Crystal	Symmetry	Functional	V/N [A^3/atom]
Er2OS2	P21/c	r²SCAN	18.6
Rb₂Zn₃F₈	C2/m	r²SCAN	16.2
CrMnRu₄	Amm2	r²SCAN	13.4
La₂Mn₂Zn₁₅	R3̄m	r²SCAN	16.4
C₈H₇N₃O	P2₁/c	r²SCAN+rVV10	9.3
Ca13Ga14	C2/m	r²SCAN	23.9
CaMg₂Br₆	C2/m	r²SCAN+rVV10	28.5
Ce₅V₂O₁₂	P1	r²SCAN+U	14.0